{"formula": "rhodium", "sg": "Fm-3m, no. 225", "case": "silver on a rhodium site at a coherent twin boundary (CTB) on (111)", "xc": "PBEsol on r2SCAN geometries", "remark": "not checked against measurements", "ΔE_seg (site adjacent to the fault plane, nearest position, negative = segregation favored) [eV]": -0.059}
{"formula": "zinc sulfide", "sg": "F-43m, no. 216", "case": "Co_Zn at the ISF on the (111) plane, charge 0", "xc": "HSE06 on r2SCAN geometries", "remark": "not checked against measurements", "ΔE_seg (site adjacent to the fault plane, nearest position, negative = segregation favored) [eV]": 0.015, "ΔE_seg (most favorable site near the fault, negative = segregation favored) [eV]": 0.000}
{"formula": "silicon carbide", "sg": "P6₃mc, no. 186", "case": "Tl_Si at the (0001) double Shockley stacking fault (2SSF) of type (6,2), 4H polytype, Zhdanov numbers counted towards the Si face, charge -1", "xc": "PBEsol on rescaled r2SCAN geometries (VASP)", "remark": "not checked against measurements; uncertain by about 0.01 eV from the potential step across the fault", "segregation energy (on the site nearest the fault plane, negative if bound, from the bulk's hexagonal site, from the side of the polar fault on which the guest's energy is lower) [eV]": 0.199, "segregation energy (on the lowest site near the fault, negative if bound, from the bulk's hexagonal site, from the side of the polar fault on which the guest's energy is lower) [eV]": 0.068}
{"formula": "IrAl", "sg": "Pm-3m, no. 221", "case": "W substituting for Al at the (110) antiphase boundary, with a shift of 1/2[1-11], after sliding sideways from the ideal structure", "xc": "DFT-r2SCAN", "remark": "not checked against measurements; the reference site may not be converged", "ΔE_seg (site adjacent to the fault plane, nearest position, negative = segregation favored) [eV]": -1.874}
{"formula": "gallium antimonide", "sg": "F-43m, no. 216", "case": "nitrogen on an antimony site at a coherent twin boundary (CTB) on (111), a rotation twin, charge 0", "xc": "PBEsol on r2SCAN geometries", "remark": "not checked against measurements", "ΔE_seg (site adjacent to the fault plane, nearest position, negative = segregation favored) [eV]": 0.003, "ΔE_seg (most favorable site near the fault, negative = segregation favored) [eV]": -0.002}
{"formula": "titanium nitride", "sg": "Fm-3m, no. 225", "case": "Ti-site W at the energy barrier top for 1/2[1-10] shear on (110)", "xc": "RPBE on r2SCAN geometries", "remark": "not checked against measurements", "ΔE_seg (site adjacent to the fault plane, nearest position, negative = segregation favored) [eV]": -0.406}
{"formula": "InN", "sg": "P63mc", "case": "Si on N's site at the inversion domain boundary of the type IDB* on (10-10), charge -1", "xc": "HSE06 on r2SCAN geometries", "remark": "not checked against measurements", "ΔE_seg (site adjacent to the fault plane, nearest position, negative = segregation favored) [eV]": 0.213, "ΔE_seg (most favorable site near the fault, negative = segregation favored) [eV]": -0.007}
{"formula": "platinum", "sg": "Fm-3m, no. 225", "case": "Co_Pt at the ISF on the (111) plane", "xc": "RPBE on r2SCAN geometries", "remark": "not checked against measurements", "ΔE_seg (site adjacent to the fault plane, nearest position, negative = segregation favored) [eV]": 0.064, "ΔE_seg (most favorable site near the fault, negative = segregation favored) [eV]": -0.023}